Within PBEsol, AlPtCoTi (P4mm, no. 99) (lattice fixed to that of TiCoNiAl) is found to have a density of states within about 0.2 eV of the Fermi level of 1.029 states/eV per atom and a mean Fermi velocity of 2.816 10⁵ m/s.

Within LDA, CsCl-type MgPd (Pm-3m, no. 221) is found to have a density of states within about 0.2 eV of the Fermi level of 0.410 states/eV per atom.

Within PBE, MnFe3 (Pm-3m) (+1% biaxial strain in the (001) plane) (remark: doubtful) is found to have a density of states within about 0.2 eV of the Fermi level of 1.680 states/eV per atom, a mean Fermi velocity of 2.640 10⁵ m/s, an energy relative to the unstrained cell of 2.710 meV/atom and a mean in-plane stress, positive in tension of 3.843 GPa.

Within PBE, NbTaHf<sub>2</sub>N<sub>4</sub> (P2/m, no. 10) (under 8 GPa) is found to have a density of states within about 0.2 eV of the Fermi level of 0.330 states/eV per atom.

Within LAK, A15 PtV<sub>3</sub> (Pm-3n, no. 223) is found to have a density of states within about 0.2 eV of the Fermi level of 1.212 states/eV per atom.

Al<sub>2</sub>Cu<sub>3</sub>Rh<sub>3</sub> (R-3m, no. 166) was studied in PBE, where its density of states within about 0.2 eV of the Fermi level equals 0.743 states/eV per atom.

Within PBEsol, NiCo<sub>3</sub>Fe<sub>4</sub> (Pmm2, no. 25) (+2% equibiaxial strain in (010), other strain components zero) is found to have a density of states within about 0.2 eV of the Fermi level of 1.063 states/eV per atom, a spin polarisation near the Fermi level of -65.00 %, a largest spin moment on one atom of 2.589 μB and a mean in-plane stress, positive in tension of 9.143 GPa.

As measured, Mn (α) has an ordered moment of 1.9 μB (for Mn, site I). Within PBEsol, elemental manganese (Im-3m, no. 229) (remark: not the ground state) is found to have a density of states within about 0.2 eV of the Fermi level of 2.068 states/eV per atom, a mean Fermi velocity of 2.669 10⁵ m/s, a spin polarisation near the Fermi level of 46.29 % and a largest spin moment on one atom of 0.752 μB.

Within r2SCAN, NbMoAs4 (Cm) (-1.2% uniaxial strain along [010]) is found to have a density of states within about 0.2 eV of the Fermi level of 0.450 states/eV per atom, an energy relative to the unstrained cell of 1.270 meV/atom and a uniaxial stress, positive in tension of -1.975 GPa.

Within PBEsol, Ru<sub>2</sub>CaSrO<sub>6</sub> (Imm2, no. 44) is found to have a density of states within about 0.2 eV of the Fermi level of 0.539 states/eV per atom, a spin polarisation near the Fermi level of -23.10 % and a largest spin moment on one atom of 0.956 μB.

W2CoAg (Pmmm) was studied in PBE, where its density of states within about 0.2 eV of the Fermi level equals 0.912 states/eV per atom, its mean Fermi velocity equals 3.356 10⁵ m/s, its spin polarisation near the Fermi level equals 20.31 %, its Drude plasma energy (mean over directions) equals 5.275 eV and its resistivity times mean free path, ρλ (mean over directions) equals 8.128 10⁻¹⁶ Ω m².

Within PBE, tantalum heminitride (P-31m, no. 162) is found to have a density of states within about 0.2 eV of the Fermi level of 0.354 states/eV per atom.

indium metal (I4/mmm, no. 139) was studied in r2SCAN, where its density of states within about 0.2 eV of the Fermi level equals 0.414 states/eV per atom and its mean Fermi velocity equals 16.02 10⁵ m/s.

Within TPSS, InBAsP (Pmm2, no. 25) is found to have a density of states within about 0.2 eV of the Fermi level of 0.281 states/eV per atom.

Within PBEsol, Ti3Zn (Pm-3m) is found to have a density of states within about 0.2 eV of the Fermi level of 1.080 states/eV per atom.

Al<sub>3</sub>CoPt<sub>4</sub> (P3m1, no. 156) (lattice fixed to that of Rh<sub>4</sub>CoAl<sub>3</sub>) was studied in r2SCAN, where its density of states within about 0.2 eV of the Fermi level equals 0.415 states/eV per atom, its spin polarisation near the Fermi level equals -5.62 % and its largest spin moment on one atom equals 1.480 μB.